Simulation summary

Formula & Case & Method & Remark & Result \\
\hline
vacuum-separated ZrO2 (-111) slab containing 6 cation layers and constructed from the monoclinic structure (space group P21/c) & with 2 H2O taken up on each face, doped with 1 La for Zr and 1 interstitial H per 44 Å² cell, dopants in the outermost cation layer & r2SCAN on r2SCAN+rVV10 geometries & not checked against measurements & E_sol vs. La2O3 (hexagonal, consumed), H2O (consumed) and ZrO2 (monoclinic, released) -0.663 eV per La \\
slab model of the antipolar orthorhombic Pbca Hf0.5Zr0.5O2 (001) surface (free-standing, 6 cation layers) & hkl in the 10.0 × 5.2 × 5.1 Å setting, alternating-plane Hf/Zr ordering, unpassivated, 2 La-substituted Hf sites and 1 O vacancy per 53 Å² cell, dopants in the second cation layer & one-shot HSE06 on r2SCAN+rVV10 orbitals and geometries & not checked against measurements & solution energy E_sol of La from hexagonal La2O3, with release of monoclinic HfO2 -0.427 eV per La \\
a free-standing (101) film of 6 cation layers cut from tetragonal (P42/nmc) HfO2 & indexed on a 3.6 × 3.6 × 5.2 Å cell, with 2 H2O taken up on each face, doped with 2 La for Hf and 1 O vacancy per 45 Å² cell, dopants in the outermost cation layer at the face with the lower vacuum level before doping & r2SCAN on r2SCAN+rVV10 geometries & not checked against measurements; includes the doped film's leaving its phase; includes a lasting rearrangement of the host & solution energy E_sol of La from hexagonal La2O3, with release of monoclinic HfO2 -0.759 eV per La \\
free-standing (110)-cut membrane of rutile-structured GeO2 (P42/mnm) comprising 6 cationic layers & 2×1 in-plane supercell, bare slab, 2 La replacing Ge plus 1 O vacancy in a 36 Å² cell, dopants in the film's middle layers & PBEsol on r2SCAN+rVV10 geometries & not checked against measurements & solution energy (taking up hexagonal La2O3 and giving off rutile GeO2) 0.514 eV per La; absolute change in vacuum-level offset upon doping 1.64 eV \\